Simulation summary

[r2SCAN] Al3CoNi4Zn2 (space group P4/mmm), no spin: shear modulus = 73 GPa, Young's modulus = 192 GPa
[r2SCAN] Hg3Lu2Y (space group P-3m1): shear modulus = 32 GPa, Young's modulus = 84 GPa
[r2SCAN] Ba2MgO6Te (space group Fm-3m): shear modulus = 80 GPa, Young's modulus = 198 GPa
[r2SCAN] RhAsS (space group Pmn21): shear modulus = 88 GPa, Young's modulus = 221 GPa
[r²SCAN+rVV10] As2K2Sn (space group Ibam): shear modulus = 8 GPa, Young's modulus = 22 GPa
[PBE] LaB8 (space group R-3m): shear modulus = 132 GPa, Young's modulus = 327 GPa
[PBE] B2BeC2 (space group I-42d): shear modulus = 286 GPa, Young's modulus = 641 GPa
[PBE] AlBBe4N2 (space group R-3m): shear modulus = 141 GPa, Young's modulus = 334 GPa
[r2SCAN] Pb3SnTe4 (space group P4/mmm): shear modulus = 27.2 GPa, Young's modulus = 67 GPa
[r2SCAN] AlGaO8P2 (space group C2): shear modulus = 27.3 GPa, Young's modulus = 51 GPa
[r2SCAN] Ni2Pa3 (space group R-3): shear modulus = 25 GPa, Young's modulus = 69 GPa
[r2SCAN] IrZr3 (space group I-42m): shear modulus = 27 GPa, Young's modulus = 77 GPa
[r2SCAN] Cd2H2PtRh (space group P4/mmm): shear modulus = 43 GPa, Young's modulus = 117 GPa
[r2SCAN] B4GdTa (space group P6/mmm): shear modulus = 219 GPa, Young's modulus = 498 GPa
[r2SCAN] B2EuO4 (space group Aea2): shear modulus = 38 GPa, Young's modulus = 98 GPa
[r2SCAN] B3ScW (space group Cmcm): shear modulus = 234 GPa, Young's modulus = 541 GPa
[PBE] B3Gd2Si2 (space group Immm): shear modulus = 69 GPa, Young's modulus = 171 GPa
[r2SCAN] TiNiSi-type AlPdY: shear modulus = 32 GPa, Young's modulus = 87 GPa
[r²SCAN+rVV10] O4SrTl2 (space group Fd-3m): shear modulus = 19 GPa, Young's modulus = 55 GPa
[r2SCAN] AgGeSr (space group P63/mmc), no spin: shear modulus = 20 GPa, Young's modulus = 53 GPa
[r²SCAN+rVV10] Mn2PdTe3 (space group P-6m2): shear modulus = 22 GPa, Young's modulus = 59 GPa
[r²SCAN+rVV10] M'-type GdO4Ta: shear modulus = 77 GPa, Young's modulus = 199 GPa
[r2SCAN] Mo2Si6V (space group Fmmm), no spin: shear modulus = 168 GPa, Young's modulus = 397 GPa
[r²SCAN+rVV10] HgInTe4Tl (space group I-4): shear modulus = 14 GPa, Young's modulus = 36 GPa